Calculated properties

formula, case, theory, remark, 0 K thermochemical limit for the reaction [eV]
gas-phase ion-pair formation e⁻ + FeCpEt(CO)2 → FeCp(CO)2⁻ + C2H5⁺ + e⁻, -, ωB97M-V//ωB97X-D3(BJ), not checked against measurements; the double hybrid and the other functionals disagree, 8.64
reaction MoCl5(py)(g) + e⁻ → MoCl5⁻(g) + C5H5N(g), py: pyridine, B2GP-PLYP-D3(BJ)//ωB97X-D3(BJ), not checked against measurements, -2.74
the gas-phase dissociative electron attachment e⁻ + Cr(CO)4(NCMe) → Cr(CO)3(NCMe)⁻ + CO, NCMe: acetonitrile, B2GP-PLYP-D3(BJ)//ωB97X-D3(BJ), not checked against measurements; the double hybrid and the other functionals disagree; spin-contaminated, 0.46
gas-phase dissociative ionization e⁻ + AlCl2(NEt2) → AlCl(NEt2)⁺ + Cl + 2 e⁻, -, CCSD(T)//ωB97X-D3(BJ), not checked against measurements, 11.59
gas-phase fragmentation of AsCl2(NiPr2) into separated NiPr2⁺ (isomerized) and AsCl2⁻ ions by inelastic electron scattering, -, PBE0-D3(BJ)//ωB97X-D3(BJ), not checked against measurements; a ground state's spin is unsure, 5.43
dissociative ionization of gaseous WF4(NH2) by electron impact to give WF4 + NH2⁺ + 2 e⁻, -, CCSD(T)//ωB97X-D3(BJ), not checked against measurements, 14.67
gas-phase ion-pair formation e⁻ + AsCl2(OiPr) → AsCl2⁻ + OiPr⁺ (rearranged) + e⁻, -, ωB97M-V//ωB97X-D3(BJ), not checked against measurements; a ground state's spin is unsure, 7.04
the gas-phase dissociative ionization e⁻ + GaCl(NMe2)2 → GaCl(NMe2) + NMe2⁺ (rearranged) + 2 e⁻, -, PBE0-D3(BJ)//ωB97X-D3(BJ), not checked against measurements, 8.84
AlBr3⁻ formation by DEA to AlBr3·THF with loss of THF in the gas phase, thf: tetrahydrofuran, CCSD(T)//ωB97X-D3(BJ), not checked against measurements, 0.07
gas-phase dissociative electron attachment e⁻ + MnCp(CO)2(NCMe) → Mn(CO)2(NCMe)⁻ + Cp, NCMe: acetonitrile, ωB97M-V//ωB97X-D3(BJ), not checked against measurements; the double hybrid and the other functionals disagree; a ground state's spin is unsure; spin-contaminated, 2.47
the gas-phase dissociative electron attachment e⁻ + ScH(NMe2)2 → ScH(NMe2)⁻ + NMe2, -, ωB97M-V//ωB97X-D3(BJ), not checked against measurements, 3.23
the gas-phase dissociative electron attachment e⁻ + Co(EtCp)F → CoF + EtCp⁻, -, ωB97M-V//ωB97X-D3(BJ), not checked against measurements; a ground state's spin is unsure; spin-contaminated, 1.82
the gas-phase dissociative ionization e⁻ + SeMe(OSiMe3) → Se(OSiMe3) + CH3⁺ + 2 e⁻, -, ωB97M-V//ωB97X-D3(BJ), not checked against measurements, 12.29
gas-phase dissociative ionization e⁻ + W(CO)5(py) → W(CO)5⁺ + pyridine + 2 e⁻, py: pyridine, PBE0-D3(BJ)//ωB97X-D3(BJ), not checked against measurements, 10.01
the gas-phase ion-pair formation e⁻ + HfI(NMe2)3 → HfI(NMe2)2⁻ + NMe2⁺ (rearranged) + e⁻, -, ωB97M-V//ωB97X-D3(BJ), not checked against measurements, 9.52
gas-phase dissociative electron attachment e⁻ + Ti(NMe2)3(OSiH3) → Ti(NMe2)3⁻ + SiH3O, -, B2GP-PLYP-D3(BJ)//ωB97X-D3(BJ), not checked against measurements; a ground state's spin is unsure, 5.72